Relaxed structures from a DFT study of interstitial H near the interface of pseudomorphic In0.5Ga0.5As on InP(001)

They can include metastable forms and reference structures, such as a clean host or a free molecule. Learned potentials proposed many of the starting structures, and made any amorphous part.

A periodic cell (As56Ga24HIn72P40, charge +1), relaxed in r2SCAN:
193
Lattice="11.8138 0 0 0 11.8138 0 0 0 35.5036" pbc="T T T"
As 4.38 1.57 0.777
As 10.287 1.571 0.778
As 1.538 4.336 0.777
As 7.445 4.336 0.779
As 4.381 7.478 0.778
As 10.287 7.477 0.777
As 1.54 10.245 0.781
As 7.445 10.243 0.777
In 0.004 0 2.217
In 0.004 5.905 2.215
In 5.911 5.906 2.216
In 5.911 11.812 2.215
Ga 2.958 2.952 2.25
Ga 8.865 2.952 2.252
Ga 2.959 8.859 2.252
Ga 8.865 8.859 2.25
As 1.607 1.458 3.693
As 7.514 1.457 3.692
As 4.308 4.446 3.692
As 10.215 4.446 3.693
As 1.607 7.364 3.692
As 7.514 7.364 3.692
As 4.309 10.353 3.693
As 10.215 10.353 3.692
In 0.003 2.95 5.14
In 5.91 2.95 5.14
In 0.003 8.857 5.14
In 5.91 8.857 5.14
Ga 2.956 5.904 5.168
Ga 8.863 5.904 5.168
Ga 2.957 11.811 5.168
Ga 8.863 11.811 5.168
As 4.321 1.475 6.617
As 10.228 1.474 6.617
As 1.591 4.426 6.617
As 7.498 4.426 6.617
As 4.321 7.381 6.617
As 10.228 7.382 6.617
As 1.591 10.332 6.616
As 7.498 10.332 6.617
Ga 2.955 2.95 8.07
Ga 8.862 2.949 8.07
In 0.001 5.902 8.086
In 5.908 5.902 8.087
Ga 2.954 8.856 8.07
Ga 8.861 8.856 8.069
In 0.001 11.809 8.087
In 5.908 11.809 8.086
As 1.598 1.479 9.542
As 7.505 1.478 9.542
As 4.311 4.418 9.543
As 10.218 4.418 9.543
As 1.597 7.385 9.542
As 7.504 7.386 9.543
As 4.311 10.325 9.542
As 10.217 10.325 9.542
In -0.001 2.946 11.011
In 5.906 2.946 11.009
Ga 2.953 5.901 10.992
Ga 8.86 5.901 10.992
In 5.906 8.854 11.01
In 11.811 8.851 11.008
Ga 2.954 11.809 10.992
Ga 8.86 11.808 10.993
As 4.318 1.455 12.469
As 10.224 1.455 12.469
As 1.588 4.439 12.468
As 7.495 4.438 12.467
As 4.317 7.362 12.469
As 10.223 7.361 12.47
As 1.586 10.344 12.462
As 7.495 10.345 12.468
Ga 2.953 2.949 13.895
Ga 8.857 2.946 13.895
Ga 2.948 8.854 13.891
Ga 8.856 8.851 13.896
In 5.905 5.897 13.956
In 11.811 5.896 13.958
In -0.001 11.802 13.953
In 5.908 11.807 13.958
As 1.602 1.498 15.387
As 7.508 1.504 15.396
As 4.305 4.39 15.396
As 10.206 4.388 15.395
As 1.6 7.407 15.391
As 7.506 7.405 15.396
As 4.298 10.298 15.387
As 10.208 10.296 15.392
Ga 2.959 0 16.809
Ga 2.953 5.902 16.81
Ga 8.852 5.893 16.817
Ga 8.861 11.807 16.811
In 5.905 2.946 16.894
In 11.803 2.929 16.878
In 5.888 8.844 16.876
In 11.804 8.844 16.881
As 4.363 1.369 18.319
As 10.265 1.364 18.32
As 1.55 4.498 18.288
As 7.445 4.521 18.321
As 4.359 7.271 18.32
As 10.265 7.27 18.314
As 1.539 10.43 18.291
As 7.42 10.44 18.288
In 8.803 8.846 19.818
In 2.956 8.879 19.843
In 2.957 2.949 19.869
In 8.855 2.942 19.872
In 11.807 5.845 19.873
In 5.901 5.896 19.923
In 0.025 11.81 19.896
In 5.908 11.811 19.92
P 1.499 7.35 21.331
P 10.288 10.338 21.326
P 1.465 1.498 21.378
P 7.377 1.492 21.387
P 4.433 4.401 21.387
P 10.339 4.394 21.384
P 7.371 7.397 21.383
P 4.44 10.302 21.378
In 11.456 8.497 22.536
In 3.032 0.072 22.799
In 8.811 5.852 22.841
In 11.809 2.944 22.887
In 5.913 2.954 22.884
In 2.956 5.877 22.872
In 5.903 8.849 22.886
In 8.835 11.811 22.871
H 0.871 9.72 23.763
P 10.328 1.464 24.346
P 1.482 4.415 24.349
P 4.427 7.365 24.346
P 7.373 10.338 24.349
P 4.451 1.489 24.365
P 7.376 4.418 24.366
P 10.278 7.316 24.385
P 1.702 10.556 24.562
In 5.92 0.005 25.848
In 2.966 2.959 25.847
In 8.867 2.951 25.844
In 0.028 5.88 25.844
In 5.911 5.906 25.845
In 8.839 8.882 25.844
In 11.775 0.079 25.922
In 3.041 8.815 25.923
P 1.494 1.509 27.349
P 7.394 1.478 27.317
P 4.439 4.434 27.317
P 10.345 4.431 27.312
P 1.476 7.377 27.317
P 7.389 7.383 27.312
P 10.339 10.33 27.317
P 4.472 10.349 27.35
In 2.964 0.004 28.82
In 8.864 0.002 28.809
In 0.005 2.976 28.824
In 5.916 2.956 28.801
In 2.963 5.904 28.81
In 8.869 5.908 28.8
In 0.007 8.861 28.808
In 5.937 8.859 28.825
P 4.437 1.491 30.274
P 10.339 1.487 30.27
P 1.493 4.434 30.285
P 7.398 4.424 30.266
P 4.434 7.393 30.27
P 10.338 7.392 30.269
P 1.489 10.328 30.271
P 7.409 10.332 30.285
In 0.007 0.002 31.735
In 5.916 0.003 31.738
In 0.006 5.915 31.742
In 5.915 5.906 31.733
In 2.963 2.955 31.781
In 8.866 2.955 31.774
In 2.962 8.86 31.776
In 8.876 8.859 31.784
P 1.478 1.453 33.223
P 7.386 1.456 33.225
P 4.446 4.456 33.225
P 10.349 4.455 33.223
P 1.479 7.364 33.227
P 7.385 7.359 33.223
P 4.443 10.362 33.223
P 10.354 10.363 33.228
In 2.96 0 34.734
In 8.867 0.001 34.735
In 0.006 2.953 34.679
In 5.914 2.954 34.682
In 2.961 5.907 34.735
In 8.866 5.906 34.735
In 0.009 8.862 34.685
In 5.913 8.859 34.679

A periodic cell (As56Ga24HIn72P40, charge +1), relaxed in r2SCAN:
193
Lattice="11.8138 0 0 0 11.8138 0 0 0 35.5036" pbc="T T T"
As 4.368 1.568 0.777
As 10.275 1.567 0.777
As 1.527 4.333 0.776
As 7.433 4.333 0.777
As 4.369 7.474 0.777
As 10.275 7.474 0.777
As 1.526 10.24 0.777
As 7.434 10.24 0.777
Ga 2.946 2.949 2.249
Ga 8.853 2.949 2.248
In 5.899 5.902 2.213
In 11.806 5.902 2.212
Ga 2.946 8.856 2.248
Ga 8.853 8.856 2.248
In 5.899 11.809 2.212
In 11.806 11.809 2.213
As 1.595 1.453 3.692
As 7.502 1.453 3.692
As 4.297 4.442 3.693
As 10.204 4.443 3.692
As 1.595 7.36 3.692
As 7.502 7.36 3.692
As 4.297 10.35 3.692
As 10.204 10.349 3.693
In 5.898 2.946 5.138
In 11.805 2.946 5.138
In 5.898 8.853 5.137
In 11.805 8.853 5.138
Ga 2.945 5.9 5.167
Ga 8.852 5.9 5.167
Ga 2.945 11.807 5.167
Ga 8.852 11.807 5.167
As 4.31 1.47 6.619
As 10.217 1.471 6.618
As 1.58 4.42 6.618
As 7.487 4.42 6.618
As 4.31 7.378 6.618
As 10.217 7.378 6.619
As 1.58 10.327 6.618
As 7.487 10.327 6.618
Ga 2.943 2.944 8.07
Ga 8.851 2.945 8.07
In 5.897 5.898 8.085
In 11.804 5.897 8.086
Ga 2.943 8.85 8.069
Ga 8.85 8.851 8.07
In 5.898 11.804 8.086
In 11.804 11.805 8.085
As 1.586 1.473 9.546
As 7.495 1.474 9.546
As 4.301 4.414 9.544
As 10.207 4.414 9.546
As 1.587 7.38 9.546
As 7.494 7.379 9.546
As 4.3 10.319 9.544
As 10.207 10.322 9.544
In 5.897 2.944 11.01
In 11.802 2.942 11.013
Ga 2.942 5.893 10.994
Ga 8.85 5.896 10.996
In 5.894 8.847 11.01
In 11.801 8.848 11.009
Ga 2.943 11.801 10.992
Ga 8.851 11.804 10.995
As 4.307 1.45 12.468
As 10.212 1.452 12.477
As 1.577 4.433 12.474
As 7.486 4.432 12.475
As 4.309 7.351 12.473
As 10.214 7.357 12.473
As 1.577 10.339 12.469
As 7.484 10.34 12.469
Ga 2.941 2.935 13.895
Ga 8.85 2.945 13.907
Ga 2.936 8.84 13.892
Ga 8.844 8.847 13.895
In 5.898 5.891 13.964
In 11.8 5.892 13.962
In 5.901 11.807 13.954
In 11.806 11.803 13.958
As 1.59 1.5 15.403
As 7.494 1.496 15.408
As 4.289 4.377 15.398
As 10.2 4.386 15.407
As 1.591 7.401 15.399
As 7.502 7.4 15.401
As 4.294 10.291 15.382
As 10.199 10.291 15.39
Ga 2.933 5.882 16.816
Ga 8.847 5.891 16.831
Ga 2.928 11.775 16.795
Ga 8.868 11.81 16.812
In 5.894 2.947 16.9
In 11.8 2.942 16.904
In 5.875 8.834 16.871
In 11.787 8.836 16.885
As 4.295 1.371 18.328
As 10.257 1.367 18.331
As 1.525 4.524 18.325
As 7.435 4.517 18.332
As 4.366 7.244 18.302
As 10.262 7.263 18.326
As 1.498 10.442 18.298
As 7.47 10.373 18.298
In 6.122 0.22 19.728
In 2.881 8.8 19.772
In 11.803 0.002 19.941
In 2.932 2.986 19.913
In 8.873 2.966 19.889
In 5.903 5.899 19.941
In 11.797 5.89 19.943
In 8.89 8.841 19.907
P 1.439 1.528 21.386
P 7.393 1.517 21.447
P 4.433 4.417 21.401
P 10.334 4.404 21.408
P 1.455 7.397 21.381
P 7.396 7.387 21.383
P 10.351 10.312 21.399
P 4.261 10.166 21.527
H 3.479 9.327 22.375
In 2.892 0.109 22.916
In 5.888 2.985 22.925
In 11.803 2.97 22.923
In 2.954 5.923 22.865
In 8.868 5.903 22.879
In 0.01 8.864 22.905
In 8.893 11.801 22.883
In 6.018 8.817 22.955
P 4.431 1.494 24.382
P 10.332 1.476 24.37
P 7.391 4.444 24.368
P 1.485 4.453 24.358
P 4.443 7.377 24.363
P 10.337 7.383 24.357
P 1.472 10.364 24.368
P 7.412 10.366 24.384
In -0.001 5.913 25.849
In 2.96 8.871 25.841
In 5.902 0.005 25.864
In 11.801 0.001 25.865
In 2.942 2.973 25.861
In 8.857 2.956 25.855
In 5.903 5.901 25.863
In 8.874 8.854 25.862
P 1.47 1.482 27.318
P 7.38 1.481 27.322
P 4.428 4.433 27.329
P 10.338 4.435 27.315
P 1.479 7.393 27.307
P 7.382 7.384 27.318
P 4.429 10.34 27.32
P 10.334 10.339 27.331
In 2.949 0.005 28.803
In 8.853 0.002 28.811
In 5.903 2.953 28.809
In 11.809 2.958 28.803
In 2.947 5.916 28.804
In 8.86 5.907 28.804
In 0.004 8.86 28.803
In 5.906 8.861 28.802
P 4.42 1.485 30.272
P 10.328 1.488 30.27
P 1.478 4.426 30.268
P 7.388 4.424 30.27
P 4.422 7.395 30.27
P 10.331 7.392 30.268
P 1.481 10.331 30.27
P 7.384 10.329 30.273
In 11.809 0 31.73
In 5.902 5.907 31.73
In 11.809 5.906 31.732
In 5.9 11.812 31.734
In 2.947 2.955 31.771
In 8.856 2.954 31.774
In 2.95 8.862 31.773
In 8.858 8.859 31.771
P 1.466 1.453 33.221
P 7.373 1.452 33.222
P 4.431 4.454 33.221
P 10.338 4.453 33.223
P 1.466 7.359 33.221
P 7.374 7.359 33.221
P 4.431 10.36 33.225
P 10.339 10.36 33.221
In 5.9 2.951 34.676
In 11.808 2.951 34.676
In 2.947 5.905 34.73
In 8.854 5.905 34.731
In 5.902 8.857 34.677
In 11.808 8.858 34.676
In 2.946 11.812 34.731
In 8.854 11.811 34.73

A periodic cell (As56Ga24HIn72P40, charge +1), relaxed in r2SCAN:
193
Lattice="11.8138 0 0 0 11.8138 0 0 0 35.5036" pbc="T T T"
As 4.378 1.567 0.772
As 10.284 1.567 0.773
As 1.535 4.334 0.774
As 7.442 4.333 0.774
As 4.377 7.474 0.773
As 10.283 7.473 0.772
As 1.536 10.24 0.774
As 7.441 10.241 0.773
Ga 2.956 2.951 2.248
Ga 8.863 2.951 2.249
In 0.002 5.904 2.214
In 5.909 5.904 2.214
Ga 2.956 8.857 2.249
Ga 8.863 8.857 2.248
In 0.002 11.811 2.214
In 5.909 11.811 2.214
As 1.604 1.458 3.688
As 7.511 1.458 3.689
As 4.305 4.446 3.689
As 10.212 4.446 3.689
As 1.604 7.365 3.689
As 7.511 7.365 3.688
As 4.306 10.353 3.689
As 10.212 10.352 3.688
In 0.001 2.952 5.139
In 5.908 2.952 5.139
In 0.001 8.859 5.14
In 5.908 8.859 5.139
Ga 2.954 -0.001 5.166
Ga 8.861 -0.001 5.166
Ga 2.954 5.906 5.166
Ga 8.861 5.906 5.166
As 4.318 1.478 6.614
As 10.225 1.477 6.614
As 1.588 4.429 6.614
As 7.495 4.43 6.614
As 4.318 7.385 6.614
As 10.225 7.385 6.614
As 1.588 10.337 6.614
As 7.495 10.336 6.614
In -0.001 0.001 8.087
In 5.907 0 8.086
Ga 2.953 2.955 8.069
Ga 8.86 2.954 8.069
In 0 5.907 8.086
In 5.906 5.907 8.087
Ga 2.953 8.861 8.069
Ga 8.859 8.861 8.069
As 1.595 1.487 9.54
As 7.502 1.486 9.54
As 4.308 4.425 9.541
As 10.216 4.425 9.541
As 1.595 7.393 9.54
As 7.502 7.394 9.541
As 4.309 10.332 9.54
As 10.215 10.331 9.541
Ga 2.952 0.004 10.992
Ga 8.858 0.002 10.993
In 5.905 2.955 11.01
In 11.812 2.956 11.011
Ga 2.951 5.91 10.993
Ga 8.858 5.91 10.992
In 5.905 8.863 11.011
In 11.81 8.861 11.01
As 4.315 1.466 12.468
As 10.222 1.464 12.467
As 7.492 4.45 12.465
As 1.585 4.45 12.468
As 4.314 7.372 12.468
As 10.221 7.371 12.468
As 1.586 10.356 12.463
As 7.492 10.356 12.468
Ga 2.951 2.96 13.897
Ga 8.857 2.958 13.894
Ga 2.948 8.867 13.895
Ga 8.855 8.864 13.897
In 5.903 0.004 13.96
In 11.812 0.002 13.955
In 5.904 5.91 13.957
In 11.81 5.911 13.96
As 1.599 1.513 15.39
As 7.505 1.516 15.392
As 4.301 4.406 15.395
As 10.204 4.403 15.393
As 1.597 7.425 15.393
As 7.502 7.42 15.395
As 4.297 10.311 15.393
As 10.209 10.308 15.39
Ga 2.95 0.009 16.815
Ga 8.859 0.006 16.807
Ga 2.95 5.92 16.813
Ga 8.853 5.911 16.815
In 5.904 2.961 16.888
In 11.807 2.954 16.881
In 5.893 8.862 16.887
In 11.805 8.864 16.89
As 4.362 1.384 18.312
As 10.264 1.382 18.308
As 1.537 4.536 18.295
As 7.442 4.539 18.316
As 4.352 7.294 18.322
As 10.264 7.284 18.312
As 1.538 10.444 18.308
As 7.445 10.442 18.294
In 2.96 2.982 19.847
In 8.834 8.855 19.849
In 5.916 0.004 19.897
In 11.81 0.006 19.901
In 8.856 2.958 19.86
In 5.899 5.915 19.915
In 11.81 5.899 19.899
In 2.939 8.875 19.872
P 1.453 1.537 21.348
P 10.309 10.332 21.349
P 7.368 1.511 21.371
P 4.425 4.426 21.382
P 10.333 4.415 21.372
P 1.444 7.406 21.369
P 7.358 7.419 21.381
P 4.44 10.339 21.367
In 3.006 0.121 22.773
In 2.945 5.929 22.839
In 8.841 5.906 22.822
In 11.694 8.812 22.821
In 8.823 11.801 22.819
In 0.013 2.99 22.863
In 5.907 2.972 22.864
In 5.885 8.868 22.881
H 2.45 9.371 23.372
P 1.629 10.202 24.183
P 10.324 1.475 24.296
P 7.395 4.433 24.334
P 1.481 4.454 24.34
P 7.375 10.347 24.339
P 4.444 1.496 24.352
P 4.432 7.367 24.365
P 10.302 7.354 24.354
In 5.91 0.003 25.825
In 2.966 2.986 25.805
In 8.851 2.963 25.824
In 5.92 5.892 25.826
In 11.81 5.903 25.826
In 8.825 8.846 25.806
In 3.007 8.807 25.936
In 11.596 0.211 26.048
P 1.523 1.487 27.314
P 7.391 1.47 27.299
P 4.44 4.426 27.307
P 10.345 4.42 27.3
P 1.463 7.358 27.329
P 7.384 7.373 27.308
P 4.458 10.349 27.329
P 10.323 10.286 27.317
In 5.915 2.947 28.788
In 0.002 2.966 28.807
In 2.967 5.891 28.804
In 8.865 5.897 28.79
In 0.019 8.842 28.824
In 5.921 8.846 28.804
In 2.97 11.793 28.824
In 8.844 11.811 28.81
P 4.434 1.485 30.264
P 10.338 1.477 30.256
P 1.494 4.414 30.271
P 7.394 4.416 30.258
P 4.429 7.386 30.265
P 10.33 7.38 30.265
P 1.486 10.325 30.277
P 7.395 10.316 30.272
In 0.003 5.9 31.731
In 5.914 5.899 31.727
In 0 11.812 31.737
In 5.912 11.81 31.732
In 2.962 2.944 31.779
In 8.863 2.949 31.766
In 2.962 8.85 31.778
In 8.869 8.85 31.779
P 1.475 1.448 33.221
P 7.384 1.449 33.215
P 10.346 4.446 33.215
P 4.442 4.45 33.218
P 1.474 7.353 33.218
P 7.38 7.353 33.218
P 4.441 10.356 33.218
P 10.347 10.355 33.221
In 0.003 2.95 34.678
In 5.913 2.949 34.676
In 2.958 5.901 34.732
In 8.864 5.901 34.73
In 0.005 8.855 34.679
In 5.912 8.855 34.678
In 2.958 11.808 34.733
In 8.863 11.81 34.732

A periodic cell (As56Ga24HIn72P40, charge +1), relaxed in HSE06:
193
Lattice="11.8138 0 0 0 11.8138 0 0 0 35.5036" pbc="T T T"
As 4.379 1.561 0.755
As 10.285 1.562 0.756
As 1.532 4.338 0.756
As 7.439 4.339 0.758
As 4.379 7.468 0.755
As 10.285 7.468 0.755
As 1.534 10.244 0.762
As 7.44 10.246 0.756
Ga 2.955 2.95 2.232
Ga 8.862 2.951 2.234
In 0.002 5.904 2.201
In 5.908 5.904 2.202
Ga 2.957 8.856 2.235
Ga 8.863 8.858 2.232
In 0.001 11.812 2.202
In 5.909 11.811 2.202
As 1.598 1.46 3.678
As 7.505 1.46 3.678
As 4.309 4.444 3.678
As 10.217 4.445 3.678
As 1.598 7.366 3.679
As 7.505 7.367 3.678
As 4.31 10.351 3.679
As 10.216 10.352 3.678
In 0 2.953 5.132
In 5.907 2.953 5.132
In 0 8.86 5.132
In 5.908 8.859 5.132
Ga 2.954 0 5.157
Ga 8.86 0 5.157
Ga 2.953 5.906 5.157
Ga 8.861 5.907 5.157
As 4.321 1.479 6.609
As 10.228 1.479 6.609
As 1.583 4.431 6.609
As 7.49 4.431 6.609
As 4.321 7.385 6.609
As 10.228 7.386 6.609
As 1.583 10.338 6.609
As 7.49 10.338 6.609
In 5.905 0.002 8.083
In 11.812 0.002 8.083
Ga 2.952 2.956 8.066
Ga 8.859 2.955 8.067
In 5.905 5.908 8.083
In 11.812 5.908 8.083
Ga 2.952 8.862 8.067
Ga 8.858 8.863 8.066
As 1.588 1.488 9.54
As 7.496 1.487 9.541
As 4.311 4.427 9.541
As 10.219 4.427 9.541
As 1.589 7.394 9.541
As 7.496 7.394 9.54
As 4.312 10.334 9.541
As 10.218 10.334 9.54
Ga 2.95 0.006 10.994
Ga 8.857 0.004 10.996
In 5.903 2.957 11.012
In 11.811 2.958 11.013
Ga 2.95 5.911 10.996
Ga 8.857 5.912 10.995
In 5.904 8.864 11.013
In 11.809 8.864 11.011
As 4.317 1.468 12.473
As 10.224 1.468 12.473
As 1.58 4.45 12.473
As 7.486 4.45 12.47
As 4.317 7.375 12.473
As 10.224 7.375 12.473
As 1.578 10.359 12.468
As 7.487 10.357 12.473
Ga 2.949 2.961 13.907
Ga 8.854 2.961 13.904
Ga 2.946 8.87 13.901
Ga 8.855 8.866 13.907
In 5.901 0.007 13.963
In 11.809 0.006 13.963
In 5.903 5.912 13.963
In 11.808 5.913 13.964
As 1.591 1.514 15.404
As 7.497 1.517 15.402
As 4.304 4.409 15.405
As 10.207 4.408 15.403
As 1.59 7.427 15.399
As 7.498 7.419 15.405
As 4.299 10.316 15.401
As 10.21 10.315 15.404
Ga 2.948 0.01 16.831
Ga 8.853 0.01 16.826
Ga 2.948 5.924 16.822
Ga 8.853 5.913 16.833
In 5.902 2.962 16.899
In 11.804 2.961 16.894
In 5.892 8.865 16.89
In 11.805 8.867 16.898
As 4.36 1.392 18.329
As 10.261 1.394 18.324
As 1.528 4.548 18.31
As 7.438 4.535 18.333
As 4.361 7.295 18.33
As 10.264 7.297 18.329
As 1.534 10.439 18.327
As 7.428 10.443 18.312
In 5.905 0.01 19.918
In 11.804 0.01 19.908
In 2.95 2.991 19.852
In 8.852 2.963 19.88
In 5.899 5.916 19.93
In 11.805 5.911 19.919
In 2.947 8.869 19.875
In 8.828 8.867 19.857
P 1.45 1.548 21.341
P 7.368 1.506 21.384
P 4.429 4.418 21.39
P 10.334 4.422 21.384
P 1.472 7.404 21.384
P 7.367 7.415 21.391
P 4.436 10.32 21.384
P 10.305 10.332 21.351
In 2.992 0.101 22.746
In 8.849 0.012 22.834
In 2.926 5.887 22.845
In 8.853 5.914 22.838
In 11.727 8.817 22.799
In 5.902 2.959 22.876
In 11.8 2.967 22.872
In 5.922 8.89 22.883
P 1.268 10.569 24.11
P 4.428 1.472 24.346
P 10.305 1.496 24.332
P 1.483 4.418 24.347
P 7.401 4.425 24.331
P 4.471 7.33 24.324
P 7.408 10.343 24.347
P 10.328 7.37 24.35
H 2.136 9.766 24.891
In 5.932 0.002 25.8
In 2.96 2.949 25.83
In 8.852 2.958 25.83
In 5.955 5.859 25.834
In 11.807 5.876 25.802
In 8.864 8.854 25.831
In 11.742 0.074 25.869
In 3.31 8.489 26.206
P 1.486 1.474 27.307
P 7.383 1.469 27.301
P 4.437 4.422 27.305
P 10.342 4.425 27.302
P 7.391 7.377 27.305
P 10.341 10.328 27.306
P 1.441 7.317 27.362
P 4.489 10.363 27.356
In 0 2.947 28.788
In 5.913 2.943 28.788
In 2.963 5.843 28.845
In 8.868 5.899 28.789
In 5.966 8.849 28.841
In 11.812 8.878 28.816
In 2.935 11.812 28.816
In 8.864 11.812 28.787
P 4.431 1.476 30.255
P 10.335 1.478 30.253
P 1.473 4.39 30.285
P 7.394 4.416 30.25
P 4.433 7.381 30.257
P 10.337 7.383 30.256
P 1.488 10.322 30.275
P 7.418 10.336 30.282
In 11.811 0 31.728
In 0.001 5.903 31.729
In 5.917 5.895 31.723
In 5.909 11.811 31.729
In 2.963 2.932 31.775
In 8.863 2.949 31.755
In 2.965 8.847 31.768
In 8.878 8.849 31.774
P 1.473 1.444 33.214
P 7.383 1.453 33.205
P 4.442 4.444 33.206
P 10.343 4.445 33.205
P 1.476 7.355 33.208
P 7.383 7.354 33.206
P 4.441 10.352 33.208
P 10.352 10.354 33.214
In 0.002 2.95 34.665
In 5.913 2.949 34.666
In 2.959 5.899 34.714
In 8.863 5.9 34.714
In 0.008 8.855 34.669
In 5.913 8.854 34.665
In 2.957 11.804 34.718
In 8.863 11.811 34.714

A periodic cell (As56Ga24HIn72P40, charge +1), relaxed in HSE06:
193
Lattice="11.8138 0 0 0 11.8138 0 0 0 35.5036" pbc="T T T"
As 4.369 1.56 0.755
As 10.275 1.559 0.756
As 1.524 4.337 0.755
As 7.43 4.336 0.758
As 4.368 7.466 0.756
As 10.276 7.467 0.755
As 1.521 10.241 0.76
As 7.43 10.244 0.755
Ga 8.855 2.949 2.232
Ga 2.948 2.95 2.23
In 5.901 5.904 2.2
In 11.809 5.904 2.198
Ga 2.948 8.855 2.232
Ga 8.855 8.857 2.23
In 5.902 11.811 2.198
In 11.807 11.811 2.2
As 1.593 1.458 3.677
As 7.5 1.457 3.678
As 4.304 4.443 3.677
As 10.211 4.443 3.677
As 1.593 7.364 3.678
As 7.5 7.365 3.677
As 10.211 10.35 3.678
As 4.305 10.35 3.677
In 5.904 2.953 5.129
In 11.811 2.953 5.129
In 5.904 8.86 5.129
In 11.811 8.859 5.129
Ga 2.95 5.905 5.155
Ga 8.857 5.906 5.155
Ga 2.951 11.813 5.155
Ga 8.857 11.812 5.155
As 4.32 1.477 6.608
As 10.227 1.477 6.608
As 1.582 4.428 6.608
As 7.489 4.428 6.608
As 4.32 7.384 6.608
As 10.227 7.384 6.608
As 1.582 10.335 6.608
As 7.489 10.335 6.608
In 0 0.001 8.08
In 5.907 0.002 8.079
Ga 2.953 2.955 8.064
Ga 8.86 2.954 8.065
In 0 5.908 8.08
In 5.907 5.908 8.08
Ga 2.953 8.862 8.064
Ga 8.86 8.861 8.065
As 1.592 1.486 9.539
As 7.499 1.485 9.54
As 4.315 4.426 9.54
As 10.222 4.425 9.54
As 1.592 7.392 9.54
As 7.499 7.392 9.54
As 4.316 10.333 9.539
As 10.222 10.332 9.54
Ga 2.958 0.006 10.991
Ga 8.863 0.003 10.994
In 0.002 2.957 11.009
In 5.909 2.957 11.009
Ga 2.955 5.911 10.994
Ga 8.862 5.91 10.993
In 0.001 8.863 11.009
In 5.909 8.864 11.009
As 4.325 1.467 12.473
As 10.232 1.467 12.473
As 1.587 4.449 12.472
As 7.494 4.448 12.47
As 4.325 7.374 12.473
As 10.231 7.372 12.473
As 1.589 10.357 12.467
As 7.494 10.354 12.472
Ga 2.959 2.962 13.904
Ga 8.864 2.961 13.903
Ga 2.957 8.87 13.9
Ga 8.862 8.864 13.904
In 0.009 0.006 13.957
In 5.914 0.007 13.961
In 0.003 5.91 13.962
In 5.913 5.913 13.96
As 1.603 1.514 15.403
As 7.511 1.515 15.404
As 4.316 4.409 15.405
As 10.217 4.407 15.406
As 1.6 7.425 15.397
As 7.509 7.416 15.406
As 4.315 10.314 15.402
As 10.226 10.312 15.397
Ga 2.966 0.013 16.824
Ga 8.879 0.011 16.819
Ga 2.963 5.928 16.818
Ga 8.863 5.912 16.838
In 0 2.955 16.893
In 5.918 2.966 16.897
In 5.907 8.862 16.893
In 11.81 8.858 16.894
As 4.377 1.393 18.33
As 10.279 1.389 18.335
As 7.452 4.533 18.339
As 1.528 4.56 18.303
As 4.373 7.295 18.335
As 10.276 7.293 18.338
As 1.544 10.439 18.311
As 7.477 10.423 18.303
In 2.966 3.02 19.828
In 5.97 0.013 19.878
In 8.868 2.962 19.889
In 5.913 5.917 19.935
In 11.812 5.91 19.936
In 2.932 8.863 19.861
In 8.861 8.86 19.89
In 0.001 11.794 19.908
P 1.445 1.562 21.332
P 4.494 10.295 21.337
P 7.385 1.505 21.395
P 4.441 4.418 21.393
P 10.348 4.411 21.399
P 1.478 7.407 21.39
P 7.376 7.412 21.4
P 10.343 10.325 21.391
In 3.313 0.364 22.481
In 8.863 0.006 22.855
In 5.951 3 22.889
In 11.812 2.978 22.917
In 2.958 5.912 22.854
In 8.85 5.899 22.852
In 11.734 8.781 22.851
In 5.927 8.862 22.918
H 2.086 10.939 23.774
P 4.467 1.514 24.376
P 10.33 1.474 24.351
P 7.399 4.45 24.37
P 1.482 4.455 24.353
P 10.301 7.347 24.371
P 4.428 7.376 24.351
P 7.405 10.347 24.353
P 1.257 10.119 24.586
In 8.853 2.947 25.844
In 2.925 2.972 25.84
In 5.899 5.902 25.845
In 11.799 5.892 25.849
In 8.844 8.848 25.849
In 5.922 11.787 25.84
In 11.721 0.04 25.929
In 2.991 8.767 25.931
P 1.474 1.477 27.314
P 7.371 1.469 27.307
P 4.422 4.421 27.307
P 10.328 4.418 27.315
P 7.369 7.375 27.315
P 4.429 10.336 27.314
P 10.294 10.317 27.35
P 1.452 7.34 27.352
In 5.896 2.945 28.792
In 11.803 2.949 28.803
In 2.946 5.873 28.82
In 8.849 5.897 28.796
In 11.801 8.849 28.815
In 5.901 8.851 28.803
In 2.944 11.806 28.802
In 8.825 11.808 28.819
P 4.416 1.477 30.259
P 10.319 1.475 30.259
P 1.469 4.403 30.277
P 7.377 4.413 30.256
P 4.415 7.38 30.259
P 10.316 7.377 30.266
P 1.474 10.324 30.261
P 7.367 10.319 30.276
In 5.899 5.898 31.721
In 11.802 5.898 31.728
In 5.889 11.809 31.731
In 11.802 11.807 31.723
In 2.946 2.938 31.769
In 8.85 2.948 31.759
In 2.945 8.851 31.761
In 8.849 8.851 31.766
P 1.46 1.443 33.211
P 7.369 1.45 33.206
P 4.428 4.444 33.206
P 10.331 4.443 33.209
P 1.462 7.355 33.206
P 7.367 7.353 33.209
P 4.422 10.35 33.211
P 10.334 10.351 33.206
In 5.9 2.949 34.663
In 11.805 2.947 34.663
In 2.946 5.901 34.71
In 8.852 5.9 34.713
In 5.899 8.854 34.663
In 11.806 8.855 34.662
In 2.943 11.805 34.717
In 8.852 11.809 34.71
